Computed values

1. tetragonal TaW2Mo5 (P4_2/mmc, No. 131): HSE06 density of states within about 0.4 eV of the Fermi energy 0.374 states/eV per atom